formula  space group  theory  shortest distance from C to its first shell of neighbours [Å]  longest distance from C to its first shell of neighbours [Å]
Hf5NbC6  C2/m  r2SCAN meta-GGA  2.268  2.332